Computed values

formula; space group; system; method; remark; result
AlBNSb; P3m1; -; LDA; doubtful; mean carrier speed at the Fermi energy 8.994 10⁵ m/s
Eu2PtAu; Fm-3m, #225; (001) in-plane biaxial strain of +2.4%; PBEsol; -; "mean carrier speed at the Fermi energy 2.153 10⁵ m/s; maximum site-projected spin moment 6.524 μ_B; E_strained − E_unstrained 6.438 meV/atom; average in-plane stress (σxx + σyy)/2 (tensile > 0) 2.194 GPa"
TaSbBr; P3m1; -; r2SCAN; -; mean carrier speed at the Fermi energy 5.332 10⁵ m/s
NaCl-type cadmium selenide; -; -; WC+SOC; -; mean carrier speed at the Fermi energy 4.251 10⁵ m/s
TiNbRu2; Fm-3m, #225; -; PBE; -; "mean carrier speed at the Fermi energy 3.255 10⁵ m/s; arithmetic mean of the Voigt and Reuss shear moduli 67.84 GPa; Young's modulus E in the Hill approximation 185.0 GPa; elastic stiffness constant C11 297.0 GPa; elastic stiffness constant C12 190.0 GPa; elastic stiffness constant C44 79.50 GPa"
PdCuCoSn; P3m1, #156; -; LDA; -; mean carrier speed at the Fermi energy 1.662 10⁵ m/s
AuAg3; Cmmm, #65; -1.5% [001] uniaxial strain; rSCAN; doubtful; mean carrier speed at the Fermi energy 12.39 10⁵ m/s
InGaNSb; R3m, #160; (0001) in-plane biaxial strain of +0.8%; PBE; doubtful; mean carrier speed at the Fermi energy 4.073 10⁵ m/s
SrPd; Cmcm; -; r2SCAN; doubtful; mean carrier speed at the Fermi energy 3.162 10⁵ m/s
MnCoPdNi; Pmmm, #47; (001) in-plane biaxial strain of -0.5%; LDA; doubtful; mean carrier speed at the Fermi energy 2.199 10⁵ m/s
Ti2MoPt; Fm-3m; -; SCAN; -; mean carrier speed at the Fermi energy 3.796 10⁵ m/s
MnS; P63/mmc; -; PBE; "not the ground state; doubtful"; mean carrier speed at the Fermi energy 3.181 10⁵ m/s